| Compound | System | Method | Remark | Result |
|---|---|---|---|---|
| hydroxylated (-111) face of monoclinic-phase HfO2 with singly coordinated OH at 2.3 nm⁻² and bridging OH at 2.3 nm⁻² | band of the symmetric C-H stretch of CH3 bonded to Si (3 modes per cell) at the reacting site after the step O-H* + SiMe3Cl → O-SiMe3* + HCl, 1.3 nm² supercell | rev-vdW-DF2 | not checked against measurements; the product may have lower forms | surface-normal component of the infrared intensity per cell 2.1 km/mol |
| (101) surface of α-cristobalite SiO2 with 4.9 Q³ silanols/nm² | band of the bend of CH bonded to two C and Hf (mixed with the C-C stretch of CH bonded to two C and Hf; O-C stretch of CH3 bonded to O; the 2nd highest in wavenumber of 5 such; 6 modes per cell) at the reacting site after the step O-H* + Hf(MeCp)2Me(OMe) → O-Hf(MeCp)2(OMe)* + CH4, 1.6 nm² supercell | r2SCAN+rVV10 | not checked against measurements; the product may have lower forms | surface-normal component of the infrared intensity per cell 74 km/mol |
| hydroxylated wurtzite ZnO(0001), with 5.6 bridging OH per nm² | band of the Mo-O stretch of OH bonded to Mo and Zn (mixed with the skeletal bend at Zn bonded to four O; bend of OH bonded to three Zn; one mode per cell) at the reacting site after the step O-H* + MoO2Cl2 → O-MoO2Cl* + HCl, 1.1 nm² cell | DFT (PBEsol) | not checked against measurements; the slab has an unscreened polarization field; the product may have lower forms; rough, from few k-points | in-plane IR intensity per cell (x + y) 370 km/mol |
| hydroxylated α-Al2O3(0001), with 15.3 bridging OH per nm² | band of the O-H stretch of hydrogen-bonded OH bonded to two Al (the 3rd highest in wavenumber of 3 such; one mode per cell) at the reacting site after the step O-H* + SiMe3Cl → O-SiMe3* + HCl, 1.4 nm² cell | HSE06-D3(BJ) | not checked against measurements; the product may have lower forms | surface-normal component of the infrared intensity per cell 0.6 km/mol |
| H-terminated Si(100)-(2×1) (one H per dimer atom) | band of the Si-Si stretch of Si bonded to C, two Cl and Si (mixed with the symmetric Si-Cl stretch of Cl bonded to Si; motion of the slab's own bonds; one mode per cell) at the reacting site after the step Si-H* + Si(nPr)Cl3 → Si-Si(nPr)Cl2* + HCl, 1.2 nm² supercell | DFT (PBEsol) | not checked against measurements; the product may have lower forms; rough, from few k-points | in-plane IR intensity per cell (x + y) 25 km/mol |
| bare Ru(0001) | band of the C-H stretch of CH2 bonded to C and three Ru (the higher in wavenumber of 2 such; one mode per cell) at the reacting site before the step Et* + H* → C2H6 (earlier: C2H6 dissociates at a bond to H), 1.0 nm² cell | DFT (PBEsol) | not checked against measurements | surface-normal component of the infrared intensity per cell 1.2 km/mol |
| β-Si3N4(0001) with 6.0 NH2 and 6.0 NH per nm² | band of the rock of NH2 bonded to Si (2 modes per cell) at the reacting site before the step N-H* + SiMe3Cl → N-SiMe3* + HCl, 1.5 nm² cell | rev-vdW-DF2 | not checked against measurements | surface-normal component of the infrared intensity per cell 1.8 km/mol |
| AlN(10-10) surface with each top-layer Al capped by one NH2 and each top-layer N by one H | band of the Al-N stretch of NH2 bonded to Al (mixed with the motion of the slab's own bonds; one mode per cell) at the reacting site after the step N-H* + Hf(NMe2)4 → N-Hf(NMe2)3* + HNMe2, 0.9 nm² supercell | DFT (PBEsol) | not checked against measurements; the product may have lower forms; rough, from few k-points | in-plane IR intensity per cell (x + y) 4.8 km/mol |
| fluorinated monoclinic ZrO2(-111), with 18.0 F per nm² | band of the Zr-F stretch of F bonded to two Zr (mixed with the antisymmetric Zr-F stretch of F bonded to three Zr; skeletal bend at Zr bonded to five F and three O; 6 modes per cell), 1.3 nm² cell | DFT (PBEsol) | not checked against measurements; less sure, as it couples to atoms that were held; rough, from few k-points | in-plane IR intensity per cell (x + y) 740 km/mol |
| Ge(100)-(2×1), with one OH and one H on each dimer, and every OH on the same side of the row | band of the bend of OH bonded to Ge (3 modes per cell) at the reacting site before the step O-H* + Hf(NEtMe)4 → O-Hf(NEtMe)3* + HNEtMe, 1.3 nm² cell | r2SCAN+rVV10 | not checked against measurements; this method's intensities are noisy on Si and Ge, and weak ones by twofold or more | surface-normal component of the infrared intensity per cell 99 km/mol |